Computed values

Within r²SCAN, the beta-Li3TaO4(010) surface (Li3O3 termination above TaO) is found to have a surface energy of 0.74 J m⁻².
the SmCu4Ag(110) surface (F-43m, cubic) (half a layer of Cu termination above SmCu2Ag) was studied in r²SCAN, where its surface energy equals 1.54 J m⁻².
Within r²SCAN+U, the (001) surface of Na3VF6 (P21/c) (ending in Na over F) is found to have a surface energy of 0.53 J m⁻².
the α-BaAlF5(100) surface (F termination above F, F and F) was studied in r²SCAN, where its surface energy equals 0.55 J m⁻².
the Mg4Se3S(010) surface (Pmn2_1, orthorhombic) (Mg2SeS termination above Mg2Se2) was studied in r²SCAN+rVV10, where its surface energy equals 0.64 J m⁻².
Within r²SCAN, the HfNbCoSi2(100) surface (C2/m, monoclinic) (Hf termination above Si) is found to have a surface energy of 2.52 J m⁻².
the HoRh2Si2(001) surface (I4/mmm, tetragonal) (half a layer of Ho termination above Si) was studied in r²SCAN, where its surface energy equals 1.78 J m⁻².
Within r²SCAN, the Sr2BiV3O11(100) surface (P-1, triclinic) (O termination above O) is found to have a surface energy of 0.56 J m⁻².
Within r²SCAN, the (010) surface of Ag2SnGeS4 (Pmn21) (ending in 2 S over 2 Ag) is found to have a surface energy of 0.19 J m⁻².
Within r²SCAN+rVV10, the Hg4CdTe5(11-20) surface (P3m1, trigonal) (Hg4CdTe5 termination above Hg4CdTe5) is found to have a surface energy of 0.25 J m⁻².
Within r²SCAN, the KAuS5(110) surface (Ibam, orthorhombic) (2 S termination above half a layer of K and S) is found to have a surface energy of 0.15 J m⁻².
Within r²SCAN+rVV10, the (331) surface of Cs2IrCl6 (Fm-3m) (ending in 2 Cl over CsCl) is found to have a surface energy of 0.22 J m⁻².
Within r²SCAN, the ZnPdPt2O6(110) surface (Cmmm, orthorhombic) (half a layer of ZnPt termination above 2 O) is found to have a surface energy of 2.16 J m⁻².
The (0001) surface of ZnPtSbO6 (P-31c) (ending in half a plane of Zn over 3 O) was studied in r²SCAN, where its surface energy equals 0.45 J m⁻².
Within r²SCAN, the ScAl2F9(01-11) surface (P-3m1, trigonal) (half a layer of F termination above F and ScAl2F6) is found to have a surface energy of 0.92 J m⁻².
Within r²SCAN, the Cu2CdSiSe3S(010) surface (Cm, monoclinic) (Cu termination above Se) is found to have a surface energy of 0.54 J m⁻².
the Sr2B2O5(001) surface (P2_1/c, monoclinic) (O termination above O and B) was studied in r²SCAN, where its surface energy equals 0.51 J m⁻².
Within r²SCAN, the L10 VRh(100) surface (half a layer of Rh termination above V) is found to have a surface energy of 2.70 J m⁻².
Within r²SCAN+U, the ZrVO4(001) surface (C2/m, monoclinic) (O termination above O and ZrV) is found to have a surface energy of 0.89 J m⁻².
The (010) surface of thortveitite-type In2Ge2O7 (C2/m) (ending in In over 2 O) was studied in r²SCAN, where its surface energy equals 1.24 J m⁻².
Within r²SCAN, the TiTaO4(010) surface (Cmmm, orthorhombic) (O termination above TiTaO2) is found to have a surface energy of 0.61 J m⁻².
the Ca2Al2SiO7(001) surface (P2_1, monoclinic) (O termination above CaSiO) was studied in r²SCAN, where its surface energy equals 1.76 J m⁻².
The (100) surface of ScNiB4 (Pbam) (ending in B over ScNiB2) was studied in r²SCAN, where its surface energy equals 3.06 J m⁻².
the La4GeBiTe2(001) surface (P2/m, monoclinic) (half a layer of BiTe termination above 2 La) was studied in r²SCAN+rVV10, where its surface energy equals 1.23 J m⁻².